Sc$_{2}$Co$_{5}$IrB$_{4}$ in Cmmm by HSE03 → density of states within about 0.4 eV of the Fermi level 0.256 states/eV per atom
SnSi$_{4}$C in Imm2 by HISS → lowest optical phonon at the zone centre (negative if imaginary) 95.47 cm⁻¹
YCo2Ge2 in I4/mmm, +3% biaxial strain in the (001) plane, other dimensions held by BEEF-vdW (remark: without LO-TO splitting) → highest zone-center phonon frequency 261 cm⁻¹
Ca$_{2}$CN$_{2}$I$_{2}$ in C2/m by PBE0 → calculated band gap 5.8 eV
Ga$_{3}$NPAs in Imm2 by PBEsol → volume 18 Å³ per atom
GaAlPSb in P222$_{1}$ by PBEsol+D3(BJ)+SOC → shear modulus (Hill average) 37.52 GPa, Young's modulus (Hill average) 95.63 GPa, highest zone-centre vibration of the computed cell 401.4 cm⁻¹, Poisson's ratio (Hill average) 0.274, Vickers hardness (empirical estimate) 5.666 GPa, longitudinal speed of sound in a polycrystal 5.239 km/s
Ag2HgCl3I in P1 by LDA → formation energy -0.6 eV per atom
Ga$_{2}$AlBP$_{4}$ in Amm2 by HSE06 (remark: without LO-TO splitting) → highest zone-center phonon frequency 630 cm⁻¹
Cd$_{2}$HgZnTe$_{4}$ in Pmm2 by PBEsol → mean electron effective mass 0.03 electron masses
Ti$_{5}$Al in Cmmm by PBEsol → volume 16 Å³ per atom
MoNb$_{3}$C$_{2}$N$_{2}$ in P4/mmm by r2SCAN → formation energy -0.7 eV per atom
FeAsSe in P2$_{1}$/c by PET-MAD-S 1.6 (machine-learned potential) → lowest optical phonon at the zone centre (negative if imaginary) 117.2 cm⁻¹